Computed values

Ta2Zr2Si3Ge [Pm] by DFT-LDA => density of states within about 0.4 eV of the Fermi energy 0.461 states/eV per atom
Ag1 Co2 Zn1 [C2/m] by WC => density of states within about 0.4 eV of the Fermi energy 1.008 states/eV per atom, DOS spin polarization near EF -59.66 %, largest local spin magnetic moment μ_spin 1.481 μ_B